Computed values

| formula | space group | system | method | remark | result |
|---|---|---|---|---|---|
| Hf2ZrNbN4 | Cmmm, orthorhombic | -1.5% uniaxial strain parallel to [001] | PBE | - | electronic DOS in a window of about ±0.2 eV centered on the Fermi energy 0.362 states/eV per atom |
| Mn2Cu3 | C2/m, monoclinic | +3% (001) biaxial strain | LDA | - | electronic DOS in a window of about ±0.2 eV centered on the Fermi energy 0.764 states/eV per atom; spin polarization near E_F -19.57 %; maximum spin magnetic moment on a single atom 3.066 μ_B |
| Ni2BiBr | P-4m2, tetragonal | - | r2SCAN | - | electronic DOS in a window of about ±0.2 eV centered on the Fermi energy 0.387 states/eV per atom; average Fermi velocity 1.555 10⁵ m/s |
| Hg2AsBr | P3m1, trigonal | - | PBE | - | electronic DOS in a window of about ±0.2 eV centered on the Fermi energy 0.149 states/eV per atom |
| La2Ag4LiMg | P4/mmm, tetragonal | - | r2SCAN | - | electronic DOS in a window of about ±0.2 eV centered on the Fermi energy 0.725 states/eV per atom |
| FeCo3PtNi3 | P-4m2, tetragonal | +0.8% uniaxial strain parallel to [001] | PBE | - | electronic DOS in a window of about ±0.2 eV centered on the Fermi energy 1.000 states/eV per atom; spin polarization near E_F -62.72 %; maximum spin magnetic moment on a single atom 2.692 μ_B |
| B2 YRh | Pm-3m | - | revPBE | doubtful | electronic DOS in a window of about ±0.2 eV centered on the Fermi energy 0.545 states/eV per atom; average Fermi velocity 4.853 10⁵ m/s |
| MnZnSn2O6 | R3, rhombohedral | - | PBE | doubtful | electronic DOS in a window of about ±0.2 eV centered on the Fermi energy 0.057 states/eV per atom; spin polarization near E_F 81.76 % |